First-principles data

According to r2SCAN+rVV10, a freestanding polar orthorhombic (Pmn2_1) HfO₂ (101) slab with 6 cation layers (indexed using lattice constants 3.4 × 5.1 × 3.8 Å, F⁻ addition at the (+) surface and O-to-F exchange at the (−) surface, 1 of each per lateral cell of 26 Å²) (remark: not checked against measurements; it may have no barrier to the lower form; only metastable) has an interlayer spacing between cation layers 1 and 2 (numbered from the positively polarized surface) of 2.405 Å, an interlayer spacing between cation layers 2 and 3 (numbered from the positively polarized surface) of 2.518 Å, an interlayer spacing between cation layers 3 and 4 (numbered from the positively polarized surface) of 2.530 Å, an interlayer spacing between cation layers 4 and 5 (numbered from the positively polarized surface) of 2.544 Å and an interlayer spacing between cation layers 5 and 6 (numbered from the positively polarized surface) of 2.504 Å.
At the r2SCAN+rVV10 level, an isolated slab with 6 metal-atom layers built from bulk ferroelectric Pca21 ZrO₂ in the (001) orientation (polar direction [001], NH₃ taken up on top and bottom (1 each per 27 Å² cell), faces identified by the polarization of the freshly cut slab) (remark: not checked against measurements; the film left that phase as it relaxed, and what it became depends on the search) shows an interlayer spacing between cation layers 1 and 2 (numbered from the positively polarized surface) of 2.286 Å, an interlayer spacing between cation layers 2 and 3 (numbered from the positively polarized surface) of 2.849 Å, an interlayer spacing between cation layers 3 and 4 (numbered from the positively polarized surface) of 2.314 Å, an interlayer spacing between cation layers 4 and 5 (numbered from the positively polarized surface) of 2.849 Å and an interlayer spacing between cation layers 5 and 6 (numbered from the positively polarized surface) of 2.286 Å.
According to r2SCAN+rVV10, a free-standing (-101) film of 8 cation layers cut from monoclinic (P21/c) Hf0.5Zr0.5O2 (Hf and Zr in alternate planes, with 2 × (O replaced by 2 F) on each face per 35 Å² cell) (remark: not checked against measurements) has a mean interplanar spacing of cation planes 1 and 2 over both film surfaces, indexed from each surface inwards of 1.985 Å, a mean interplanar spacing of cation planes 2 and 3 over both film surfaces, indexed from each surface inwards of 1.988 Å, a mean interplanar spacing of cation planes 3 and 4 over both film surfaces, indexed from each surface inwards of 1.980 Å and a mean interplanar spacing of cation planes 4 and 5 over both film surfaces, indexed from each surface inwards of 1.983 Å.